otherwise H-passivated (111) surface of Si, band of the antisymmetric Si-H stretch of SiH3 bonded to Si (2 modes per cell) at the reacting site after the step SiH4(g) → SiH3* + H* (at two neighbouring top atoms (bare Si and bare Si)), slab model with a cell area of 1.2 nm²
functional: GGA-PBEsol
remark: not checked against measurements; the product may have lower forms; rough, from few k-points
integrated IR absorption intensity per cell, summed over both in-plane polarisations: 200 km/mol

low-cristobalite SiO2(101) (single-silanol coverage: 4.9 nm⁻²), band of the bend of OH bonded to Hf and Si (one mode per cell) at the reacting site after the step O-HfCl3* + H2O → O-HfCl2(OH)* + HCl (earlier: HfCl4 binds at O-H and loses Cl as HCl), slab model with a cell area of 1.6 nm²
functional: rev-vdW-DF2
remark: not checked against measurements; the product may have lower forms
surface-normal component of the infrared intensity per cell: 230 km/mol